Within DFT (PBEsol), Ce-doped antipolar orthorhombic Pbca HfO2 with 12.5% of the cation sites occupied by Ce (fully relaxed, single Hf28Ce4O64 SQS) (remark: not checked against measurements) is found to have an energy relative to the polar orthorhombic Pca2_1 phase of -6.3 meV per formula unit. Within DFT (PBEsol), Sr:ZrO2 in the antipolar Pbca phase, 6.25 cation% Sr, with compensating V_O on 3.12% of O sites (fully relaxed, single Zr30Sr2O62 SQS) (remark: not checked against measurements) is found to have an energy relative to the polar orthorhombic Pca2_1 phase of -19.5 meV per formula unit. P42/nmc-phase Hf0.5Zr0.5O2 whose cation sites are 6.25% Mn and whose O sites are 3.12% vacant, the vacancies compensating the dopant (fully relaxed, single Hf15Zr15Mn2O62 SQS) was studied in HSE06 on r²SCAN+rVV10 geometries (remark: the same calculation in r2SCAN+rVV10 missed its lab check), where its energy relative to the polar orthorhombic Pca2_1 phase equals 12.4 meV per formula unit. tetragonal (P42/nmc) ZrO2 with Y on 12.5% of the cation sites and compensating vacancies on 3.12% of the O sites, with the dopants filling adjacent cation planes in turn, normal to the polar phase's a axis (σ = 0, Zr28Y4O62 supercell) was studied in r²SCAN+rVV10 (remark: this method missed its lab check; the polar phase is strongly distorted), where its energy relative to the polar orthorhombic Pca2_1 phase equals -39.8 meV per formula unit. tetragonal (P42/nmc) ZrO2 with Sb on 18.8% of the cation sites and compensating vacancies on 4.69% of the O sites (stress-free, one quasi-random Zr26Sb6O61 cell) was studied in DFT (LDA) (remark: the same calculation in r2SCAN+rVV10 missed its lab check; the tetragonal cell is distorted, and is tetragonal only on average), where its energy relative to the polar orthorhombic Pca2_1 phase equals -39.2 meV per formula unit. aluminum–germanium co-doped tetragonal Hf0.5Zr0.5O2 (P42/nmc), on 12.5% and 6.25% of cation sites respectively, with 3.12% of O sites vacant as compensation (fully relaxed, single Hf13Zr13Al4Ge2O62 SQS) was studied in DFT (PBEsol) (remark: the same calculation in r2SCAN+rVV10 missed its lab check; the polar phase is strongly distorted; the tetragonal cell is distorted, and is tetragonal only on average), where its energy relative to the polar orthorhombic Pca2_1 phase equals -78.6 meV per formula unit. Within DFT (PBEsol), O-deficient, Al-doped monoclinic Hf0.5Zr0.5O2 (P21/c), 12.5% of cation sites holding Al and 3.12% of O sites empty for charge neutrality (fully relaxed, single Hf14Zr14Al4O62 SQS) (remark: not checked against measurements; the polar phase is strongly distorted; a more distorted form of the stress-free polar phase is lower) is found to have an energy relative to the polar orthorhombic Pca2_1 phase of -63.6 meV per formula unit. Si-doped monoclinic Hf0.5Zr0.5O2 (P21/c) with 3.12% of cation sites doped and uncompensated O vacancies on 1.56% of O sites (fully relaxed, single Zr16Hf15SiO63 SQS) was studied in DFT (PBEsol) (remark: not checked against measurements), where its energy relative to the polar orthorhombic Pca2_1 phase equals -39.5 meV per formula unit. P42/nmc-phase ZrO2 whose cation sites are 6.25% In and whose O sites are 1.56% vacant, the vacancies compensating the dopant (fully relaxed, single Zr30In2O63 SQS) was studied in HSE06 on r²SCAN+rVV10 geometries (remark: the same calculation in r2SCAN+rVV10 missed its lab check), where its energy relative to the polar orthorhombic Pca2_1 phase equals 19.2 meV per formula unit. the antipolar Pbca phase of ZrO2 with 12.5% of the cations replaced by Al, another 6.25% by Si and 3.12% of the O atoms removed for charge compensation (fully relaxed, single Zr26Al4Si2O62 SQS) was studied in r²SCAN+rVV10 (remark: not checked against measurements; the polar phase is strongly distorted), where its energy relative to the polar orthorhombic Pca2_1 phase equals -38.2 meV per formula unit. Within r²SCAN+rVV10, the monoclinic polymorph of HfO2 (space group P21/c) (at the equilibrium lattice parameters) (remark: not checked against measurements) is found to have an energy relative to the polar orthorhombic Pca2_1 phase of -44.2 meV per formula unit. Within HSE06 on r²SCAN+rVV10 geometries, 12.5 cat.% Nb-doped tetragonal ZrO2 (P42/nmc) with compensating vacancies on 3.12% of cation sites (fully relaxed, single Zr27Nb4O64 SQS) (remark: the same calculation in r2SCAN+rVV10 missed its lab check) is found to have an energy relative to the polar orthorhombic Pca2_1 phase of 14.5 meV per formula unit. Within r²SCAN+rVV10, germanium-doped ZrO2, monoclinic P21/c polymorph, 6.25% cation-site doping (fully relaxed, single Zr30Ge2O64 SQS) (remark: not checked against measurements) is found to have an energy relative to the polar orthorhombic Pca2_1 phase of -28.2 meV per formula unit. Sc-Nb co-doped m-Hf0.5Zr0.5O2 (P21/c), 12.5 cat% Sc and 12.5 cat% Nb (fully relaxed, single Hf12Zr12Sc4Nb4O64 SQS) was studied in HSE06 on r²SCAN+rVV10 geometries (remark: not checked against measurements), where its energy relative to the polar orthorhombic Pca2_1 phase equals -64.9 meV per formula unit. Within DFT (LDA), monoclinic (P21/c) Hf0.5Zr0.5O2 with Ga on 3.12% of the cation sites and Ta on 3.12% of the cation sites (stress-free, one quasi-random Hf15Zr15GaTaO64 cell) (remark: not checked against measurements) is found to have an energy relative to the polar orthorhombic Pca2_1 phase of -44.0 meV per formula unit. N-doped m-ZrO2 (P21/c), 3.12% of anion sites substituted, with 1.56% compensating O vacancies (σ = 0, Zr32O61N2 supercell) was studied in DFT (LDA) (remark: not checked against measurements), where its energy relative to the polar orthorhombic Pca2_1 phase equals -44.6 meV per formula unit. Lu,Nb co-doped antipolar orthorhombic Pbca Hf0.5Zr0.5O2 with 12.5% Lu and 12.5% Nb on the cation sites (fully relaxed, single Hf12Zr12Lu4Nb4O64 SQS) was studied in DFT (r2SCAN) (remark: not checked against measurements), where its energy relative to the polar orthorhombic Pca2_1 phase equals -10.8 meV per formula unit. O-deficient, Sb-doped monoclinic HfO2 (P21/c), 18.8% of cation sites holding Sb and 4.69% of O sites empty for charge neutrality (fully relaxed, single Hf26Sb6O61 SQS) was studied in DFT (LDA) (remark: not checked against measurements), where its energy relative to the polar orthorhombic Pca2_1 phase equals -0.2 meV per formula unit. Within DFT (r2SCAN), Sn-doped monoclinic ZrO2 (P21/c) with 6.25% of cation sites doped and uncompensated O vacancies on 1.56% of O sites (fully relaxed, single Zr30Sn2O63 SQS) (remark: not checked against measurements) is found to have an energy relative to the polar orthorhombic Pca2_1 phase of -37.4 meV per formula unit. titanium-doped HfO2, monoclinic P21/c polymorph, 6.25% cation-site doping (fully relaxed, single Hf30Ti2O64 SQS) was studied in DFT (PBEsol) (remark: not checked against measurements), where its energy relative to the polar orthorhombic Pca2_1 phase equals -64.9 meV per formula unit. Within DFT (PBEsol), P42/nmc-phase Hf0.5Zr0.5O2 whose cation sites are 18.8% Dy and whose O sites are 4.69% vacant, the vacancies compensating the dopant (fully relaxed, single Hf13Zr13Dy6O61 SQS) (remark: the same calculation in r2SCAN+rVV10 missed its lab check; the polar phase is strongly distorted; a more distorted form of the stress-free polar phase is lower; the tetragonal cell is distorted, and is tetragonal only on average; nearer to cubic than to tetragonal) is found to have an energy relative to the polar orthorhombic Pca2_1 phase of -69.2 meV per formula unit. non-polar orthorhombic (Pbcn) Hf0.5Zr0.5O2 with S on 3.12% of the anion sites (fully relaxed, single Hf16Zr16O62S2 SQS) was studied in DFT (r2SCAN) (remark: not checked against measurements), where its energy relative to the polar orthorhombic Pca2_1 phase equals 10.6 meV per formula unit. tetragonal (P42/nmc) Hf0.5Zr0.5O2 with Lu on 6.25% of the cation sites and Ta on 6.25% of the cation sites (stress-free, one quasi-random Hf14Zr14Lu2Ta2O64 cell) was studied in DFT (LDA) (remark: the same calculation in r2SCAN+rVV10 missed its lab check), where its energy relative to the polar orthorhombic Pca2_1 phase equals 33.5 meV per formula unit. Within DFT (LDA), Si-doped monoclinic HfO2 (P21/c) with 3.12% of cation sites doped and uncompensated O vacancies on 1.56% of O sites (fully relaxed, single Hf31SiO63 SQS) (remark: not checked against measurements) is found to have an energy relative to the polar orthorhombic Pca2_1 phase of -39.5 meV per formula unit. Within DFT (r2SCAN), Nd:HfO2 in the antipolar Pbca phase, 6.25 cation% Nd, with compensating V_O on 1.56% of O sites (fully relaxed, single Hf30Nd2O63 SQS) (remark: not checked against measurements) is found to have an energy relative to the polar orthorhombic Pca2_1 phase of -10.6 meV per formula unit. antipolar orthorhombic (Pbca) HfO2 with Yb on 6.25% of the cation sites and compensating vacancies on 1.56% of the O sites (stress-free, one quasi-random Hf30Yb2O63 cell) was studied in r²SCAN+rVV10 (remark: not checked against measurements), where its energy relative to the polar orthorhombic Pca2_1 phase equals -15.1 meV per formula unit. Within r²SCAN+rVV10, nonpolar orthorhombic Pbcn ZrO2 co-doped with 12.5% Sc on the cation sublattice and 6.25% F on the anion sublattice (fully relaxed, single Zr28Sc4O60F4 SQS) (remark: not checked against measurements) is found to have an energy relative to the polar orthorhombic Pca2_1 phase of 109.9 meV per formula unit. Y-Mo co-doped m-ZrO2 (P21/c), 12.5 cat% Y and 6.25 cat% Mo (fully relaxed, single Zr26Y4Mo2O64 SQS) was studied in DFT (r2SCAN) (remark: not checked against measurements), where its energy relative to the polar orthorhombic Pca2_1 phase equals -32.5 meV per formula unit. Within DFT (PBEsol), Sc,Nb co-doped antipolar orthorhombic Pbca ZrO2 with 6.25% Sc and 6.25% Nb on the cation sites (fully relaxed, single Zr28Sc2Nb2O64 SQS) (remark: not checked against measurements) is found to have an energy relative to the polar orthorhombic Pca2_1 phase of -9.2 meV per formula unit. (Nb, N)-codoped ZrO2 in the antipolar Pbca structure (12.5% cation and 6.25% anion substitution, respectively) (fully relaxed, single Zr28Nb4O60N4 SQS) was studied in HSE06 on r²SCAN+rVV10 geometries (remark: not checked against measurements), where its energy relative to the polar orthorhombic Pca2_1 phase equals 2.6 meV per formula unit. Within HSE06 on r²SCAN+rVV10 geometries, the monoclinic P21/c phase of Hf0.5Zr0.5O2 with 12.5% substitutional Nb on the cation sublattice, compensated by vacancies on 3.12% of the same sublattice (fully relaxed, single Zr14Hf13Nb4O64 SQS) (remark: not checked against measurements) is found to have an energy relative to the polar orthorhombic Pca2_1 phase of -74.7 meV per formula unit. Within r²SCAN+rVV10, Dy:Hf0.5Zr0.5O2 in the antipolar Pbca phase, 12.5 cation% Dy, with compensating V_O on 3.12% of O sites (fully relaxed, single Hf14Zr14Dy4O62 SQS) (remark: not checked against measurements) is found to have an energy relative to the polar orthorhombic Pca2_1 phase of -2.0 meV per formula unit.